First-principles data

## FeBSe3 [P-1, No. 2]
r²SCAN+rVV10 results
heat of formation: -0.2 eV/atom

## CuTaLaSi [I41/amd, No. 141]
r²SCAN results
heat of formation: -0.5 eV/atom

## ZrZn2O4 [Pc, No. 7]
r²SCAN results
heat of formation: -2.5 eV/atom

## Fe3CrAs3 [C2/m, No. 12]
r²SCAN+rVV10 results
heat of formation: -0.1 eV/atom

## Zr2InSiN5 [P4/nmm, No. 129]
r²SCAN results
heat of formation: -1.1 eV/atom

## Bi3CrAs [P21, No. 4]
r²SCAN+rVV10 results
heat of formation: -0.1 eV/atom

## ZnScO2 [P21/c]
r²SCAN results
heat of formation: -2.7 eV/atom

## IrSiTe [R-3m, No. 166], spin-unpolarized
r²SCAN+rVV10 results
heat of formation: -0.5 eV/atom

## Sn2AuNb [P-1, No. 2]
r²SCAN results
heat of formation: -0.1 eV/atom

## NbWO4 [I41md]
r²SCAN results
heat of formation: -2.4 eV/atom

## Y3MoN5 [P-1]
r²SCAN results
heat of formation: -1.5 eV/atom

## ZrCr2O4 [I41/a, No. 88]
r²SCAN results
heat of formation: -2.7 eV/atom

## Al2BN3 [Cmc21, No. 36]
r²SCAN results
heat of formation: -1.4 eV/atom

## NbHfLaO5 [P21, No. 4]
r²SCAN+rVV10 results
heat of formation: -3.5 eV/atom

## Sr2AlIrS5 [Pca21]
r²SCAN results
heat of formation: -1.5 eV/atom

## Os4Cu3O12 [C2/m, No. 12]
r²SCAN+U results
heat of formation: -1.0 eV/atom

## Mo4Ti2HfIn2S14 [P312, No. 149]
GGA-PBEsol results
heat of formation: -1.0 eV/atom

## Y3S5 [P21/c, No. 14]
r²SCAN+rVV10 results
heat of formation: -2.2 eV/atom

## TiPb9O11 [P4, No. 75]
r²SCAN+rVV10 results
heat of formation: -1.5 eV/atom

## Fe4Nd2SrBa5O15 [Cc, No. 9]
r²SCAN+U+rVV10 results
heat of formation: -2.8 eV/atom

## Ga3Ti2Sc3Li2H8 [P4/mmm, No. 123]
r²SCAN results
heat of formation: -0.6 eV/atom

## Al5Ga3Fe2 [Cm, No. 8]
r²SCAN results
heat of formation: -0.1 eV/atom

## LaCoInO5 [Pbam]
r²SCAN+U results
heat of formation: -2.2 eV/atom

## ScZnIn [F-43m]
SCAN results
heat of formation: -0.5 eV/atom